Computed values

With r²SCAN+rVV10, we obtain for hexagonal PrCeH2Cl4 [P-6m2] a nearest neighbours (Ce–H) of 2.29 Å, a nearest neighbours (Pr–H) of 2.29 Å, a nearest neighbours (Ce–Cl) of 2.89 Å and a nearest neighbours (Pr–Cl) of 2.90 Å.
With DFT (r2SCAN), we obtain for Mn3Zn22 [C2/m] an electrons per atom (filled shells, Mn 3d) of 6.0, a band centre from the Fermi level (filled shells, Mn 3d) of -2.66 eV, an electrons per atom (filled shells, Zn 3d) of 10 and a band centre from the Fermi level (filled shells, Zn 3d) of -7.77 eV.
With DFT (r2SCAN), we obtain for rhombohedral AlAgCu2Sc4 [R-3m] a field gradient Vzz (Cu) of 0.43 ×10²¹ V/m², a field gradient's asymmetry (Cu) of 0.00, a quadrupole coupling size (Cu) of 2.28 MHz, a highest NQR line (Cu) of 1.14 MHz, a field gradient Vzz (Ag) of -0.42 ×10²¹ V/m² and a field gradient's asymmetry (Ag) of 0.00.
Calculations on tetragonal Ir9Ta2Ti [P4/mmm] with DFT (r2SCAN) yield an elastic constant (C11) of 545 GPa, an elastic constant (C12) of 238 GPa, an elastic constant (C13) of 237 GPa, an elastic constant (C33) of 543 GPa, an elastic constant (C44) of 268 GPa and an elastic constant (C66) of 270 GPa.